First-principles data

Task: estimate the HSE06 result for NaCaNi4In4 [P-1].
Answer: volume 20.0 A^3/atom

Task: estimate the SCAN+rVV10 result for PoSe3 (001) [Im-3m] (11.7 Å film) (remark: doubtful: it includes the strain energy of another functional's geometry).
Answer: surface energy γ 0.33 J m-2

Q: What does PBEsol+DMFT give for a Co-on-Pt substitution in PtZn3 [Pm-3m] (1 in 8)?
A: The largest lasting magnetic moment of any d shell in the paramagnetic regime is 0.252 μ_B and the largest instantaneous d-shell moment m_inst is 1.317 μ_B.

Q: What does PBEsol give for PbCdSnTe3 (100) [Imm2] (8.8 Å film)?
A: The surface energy γ is 0.35 J m-2.

Task: estimate the PBEsol result for Ti5V2C3 [R-3m].
Answer: electronic density of states near the Fermi level (within about 0.4 eV) 0.842 states/eV per atom

Q: What does r2SCAN give for Mg4La5Al [P4/mmm]?
A: The volume is 30.7 A^3/atom.

Task: estimate the r2SCAN result for NaSr2RuO6 [P2_1/c].
Answer: cell length a 5.648 Å, unit cell dimension b 5.852 Å and c lattice constant 9.815 Å

Q: What does PBEsol give for SrScCuSeTe2 (110) [Cmcm] (11.9 Å film)?
A: The calculated bandgap is 0.63 eV.

Task: estimate the PBEsol+SOC result for Zn2CrAl3O8 [R-3m].
Answer: largest atomic spin magnetic moment 2.800 μ_B and maximum absolute site-resolved orbital moment m_orb 0.031 μ_B

Task: estimate the HSE06 result for a neutral Bi vacancy defect in Ca2SnBi4 [I4/mmm] (28-atom cell, from the pure elements) (remark: doubtful: it includes the strain energy of another functional's geometry).
Answer: formation energy 0.77 eV

Q: What does HSE06 give for lanthanum indate [P6_3/mmc]?
A: The ΔE_f is -2.59 eV/atom.

Q: What does HSE06 give for LaSeCl [Pnma]?
A: The ΔE_f is -2.44 eV/atom.

Q: What does SCAN+rVV10 give for a neutral O interstitial in In4NP2As [Amm2] (32-atom cell, from the pure elements) (remark: doubtful: it includes the strain energy of another functional's geometry)?
A: The formation energy is -1.99 eV.

Task: estimate the HSE06 result for CaGa2P2O7 [R32].
Answer: harmonic mean of the directional hole effective masses 1.806 mₑ

Q: What does r2SCAN+D3(BJ)-ATM give for a neutral Ga vacancy defect (site 6 of 6) in Ga6AlAs4Sb3 [P1] (28-atom cell)?
A: The calculated largest energy gap near the Fermi level is 0.507 eV and the calculated energy gap between occupied and unoccupied states is 0.000 eV.

Q: What does PBEsol+SOC give for a Na-on-Si substitution in stishovite (silica) (25% Na)?
A: The total spin moment m_s of the cell is 3 μ_B, the largest atomic spin magnetic moment is 0.582 μ_B and the maximum absolute site-resolved orbital moment m_orb is 0.003 μ_B.

Task: estimate the r2SCAN result for La9Ga4 (101) [I4/m] (9.3 Å film).
Answer: surface energy γ 0.83 J m-2

Task: estimate the HSE06 result for CaMg4La5 [P4/mmm].
Answer: calculated bandgap 0.00 eV

Q: What does r2SCAN give for barium zinc oxysulfide (100) [Pca2_1] (12.5 Å film)?
A: The ionisation energy is 4.39 eV.

Q: What does r2SCAN give for Ta5VMo4 (110) [P4/mmm] (6.8 Å film)?
A: The mean nearest-neighbor separation is 2.724 Å, the slab thickness between the outermost nuclei is 4.526 Å and the separation of the closest pair of atoms is 2.653 Å.

Q: What does OFR2 give for HfZr3P4 [P3m1]?
A: The electronic density of states near the Fermi level (within about 0.4 eV) is 0.309 states/eV per atom.

Task: estimate the r2SCAN0 result for Ge8S3Te5 [Pm] (remark: doubtful).
Answer: calculated largest energy gap near the Fermi level 0.700 eV and calculated energy gap between occupied and unoccupied states 0.700 eV

Q: What does HSE12s give for a neutral In-on-Sb antisite defect (site 1 of 3) in In4AsSb3 [P3m1] (32-atom cell)?
A: The electronic density of states near the Fermi level (within about 0.4 eV) is 0.138 states/eV per atom.

Q: What does vdW-DF2 give for the (010) surface of AuTe2Cl [Cm] (8.0 Å film) (remark: doubtful: it includes the strain energy of another functional's geometry)?
A: The surface energy γ is 0.29 J m-2.